Computed values

* monoclinic Sc2Sb2Se3Te3 (space group Cm): PBE+D3(BJ) calculated band gap 0.84 eV
* orthorhombic In2Al2P3Sb (space group Cmm2): PBE+D3(BJ) calculated band gap 0.44 eV
* monoclinic Ge2SiN4 (space group P21/m), biaxially strained by +0.75% in the (001) plane: DFT (PBEsol) calculated band gap 2.79 eV
* Ba3O2Se (space group P-3m1): HSEsol calculated band gap 2.32 eV